ordered W₀.₆Mo₀.₄N [Amm2]; optB86b-vdW; density of states within about 0.2 eV of the Fermi energy 0.517 states/eV per atom
InTlSe₂ [I4/mcm], using the InScSe₂ cell parameters; DFT-LDA; density of states within about 0.2 eV of the Fermi energy 0.251 states/eV per atom
Ba₂TiNbO₆ [P4/mmm], at a pressure of 10 GPa; GGA-PBE; density of states within about 0.2 eV of the Fermi energy 0.187 states/eV per atom
Ge₃Si₂C₃ [Pm]; r²SCAN; density of states within about 0.2 eV of the Fermi energy 0.044 states/eV per atom
NbMoN₂ [P-3m1], +1% equibiaxial strain in (0001); r²SCAN+rVV10; density of states within about 0.2 eV of the Fermi energy 0.399 states/eV per atom; mean Fermi velocity ⟨vF⟩ 5.886 10⁵ m/s
MAX-phase Nb₂CGa; DFT-LDA; density of states within about 0.2 eV of the Fermi energy 0.443 states/eV per atom
ordered Si₀.₅Sn₀.₅ [R3m]; GGA-PBE (remark: doubtful); density of states within about 0.2 eV of the Fermi energy 0.128 states/eV per atom
MoGeSi [I4mm], +1% equibiaxial strain in (001); RPBE (remark: doubtful); density of states within about 0.2 eV of the Fermi energy 0.124 states/eV per atom
HfTe2 [P-3m1], +3.6% biaxial strain in the (0001) plane; PBE+D3(BJ); density of states within about 0.2 eV of the Fermi energy 0.232 states/eV per atom; mean Fermi velocity ⟨vF⟩ 4.034 10⁵ m/s; strain-induced change in total energy 18.33 meV/atom; average in-plane stress (σxx + σyy)/2 (tensile > 0) 2.756 GPa
Hg₃SeTe₂ [P-3m1]; GGA-PBE; density of states within about 0.2 eV of the Fermi energy 0.582 states/eV per atom
W₃Co₃SnGeSi₂ [Pm]; GGA-PBEsol; density of states within about 0.2 eV of the Fermi energy 0.636 states/eV per atom
HfTaNi₆ [P-6m2]; r²SCAN+rVV10; density of states within about 0.2 eV of the Fermi energy 0.424 states/eV per atom
D022 Mn₃Ga [I4/mmm], uniaxial strain ε = +3% along [100]; GGA-PBE; density of states within about 0.2 eV of the Fermi energy 0.710 states/eV per atom; mean Fermi velocity ⟨vF⟩ 3.126 10⁵ m/s; near-EF spin polarization -51.19 %; maximum local spin moment 3.161 μ_B; vs measured: unstrained Mn3Ga (D0_22, I4/mmm): ordered moment 3.29 μB (for Mn, 2b site, total magnitude, tilted 21 deg from c-axis, neutron diffraction)
AsGaAlP3 [P3m1]; GGA-PBE; density of states within about 0.2 eV of the Fermi energy 0.146 states/eV per atom
Cd4SeTe3 [R-3m]; GGA-PBE (remark: doubtful); density of states within about 0.2 eV of the Fermi energy 0.371 states/eV per atom
Ag₃In₃Bi₂ [Pm]; GGA-PBEsol; density of states within about 0.2 eV of the Fermi energy 0.391 states/eV per atom
NbSiAs [P4/nmm]; r²SCAN; density of states within about 0.2 eV of the Fermi energy 0.184 states/eV per atom; Voigt–Reuss–Hill shear modulus 95.92 GPa; Hill-averaged Young's modulus 239.9 GPa; C11 303.8 GPa; C12 89.81 GPa; C13 83.65 GPa
Laves phase CsBi₂ [Fd-3m]; r²SCAN (remark: doubtful); density of states within about 0.2 eV of the Fermi energy 0.694 states/eV per atom
HfZr [P-6m2], at 4.5 GPa; GGA-PBEsol; density of states within about 0.2 eV of the Fermi energy 0.887 states/eV per atom
Ga₄Sn₃Pb [I-42m], at a pressure of 0.5 GPa; revPBE+D3(BJ) (remark: doubtful); density of states within about 0.2 eV of the Fermi energy 0.486 states/eV per atom
rock salt ZrAs; GGA-PBEsol; density of states within about 0.2 eV of the Fermi energy 0.495 states/eV per atom; mean Fermi velocity ⟨vF⟩ 7.372 10⁵ m/s; Voigt–Reuss–Hill shear modulus 67.11 GPa; Hill-averaged Young's modulus 171.7 GPa; energy per atom referenced to the P63/mmc structure 68.90 meV/atom; Hill-averaged Poisson ratio 0.279
TiTaN₂ [P3m1], using the TiWN₂ cell parameters; GGA-PBE; density of states within about 0.2 eV of the Fermi energy 0.673 states/eV per atom; mean Fermi velocity ⟨vF⟩ 2.994 10⁵ m/s
PtSn₄ [Ccce], -1% equibiaxial strain in (001); GGA-PBEsol; density of states within about 0.2 eV of the Fermi energy 0.297 states/eV per atom; strain-induced change in total energy 1.979 meV/atom; average in-plane stress (σxx + σyy)/2 (tensile > 0) -1.496 GPa
TiNbAl₆ [C2/m], +2% equibiaxial strain in (100); rev-vdW-DF2; density of states within about 0.2 eV of the Fermi energy 0.363 states/eV per atom; strain-induced change in total energy 11.00 meV/atom; average in-plane stress (σxx + σyy)/2 (tensile > 0) 5.198 GPa
Hf₂ZrNiSi₄ [Pm], uniaxial strain ε = +1% along [010]; MS2; density of states within about 0.2 eV of the Fermi energy 0.473 states/eV per atom
CaGe₂ [Cmmm]; revTPSS; density of states within about 0.2 eV of the Fermi energy 0.397 states/eV per atom; energy per atom referenced to the R-3m structure 87.31 meV/atom
KNi₂Se₂ [I4/mmm], +0.8% equibiaxial strain in (001); GGA-PBEsol; density of states within about 0.2 eV of the Fermi energy 1.053 states/eV per atom; strain-induced change in total energy 0.537 meV/atom; average in-plane stress (σxx + σyy)/2 (tensile > 0) 0.517 GPa
BiCu [P6₃/mmc]; PW91; density of states within about 0.2 eV of the Fermi energy 0.415 states/eV per atom; mean Fermi velocity ⟨vF⟩ 8.614 10⁵ m/s
HfRhGe [P-62m]; r²SCAN; density of states within about 0.2 eV of the Fermi energy 0.572 states/eV per atom
ordered Hf₀.₂₅Ti₀.₇₅Si [Pm], -1% equibiaxial strain in (001); r²SCAN; density of states within about 0.2 eV of the Fermi energy 0.266 states/eV per atom; strain-induced change in total energy 3.134 meV/atom; average in-plane stress (σxx + σyy)/2 (tensile > 0) -3.095 GPa
MoZrS4 [P-6m2], on the lattice of MoReS4; GGA-PBE (remark: doubtful); density of states within about 0.2 eV of the Fermi energy 0.198 states/eV per atom
Ti₂SiPb [P-6m2], -1% equibiaxial strain in (0001); GGA-PBEsol; density of states within about 0.2 eV of the Fermi energy 0.728 states/eV per atom; strain-induced change in total energy 1.721 meV/atom; average in-plane stress (σxx + σyy)/2 (tensile > 0) -1.089 GPa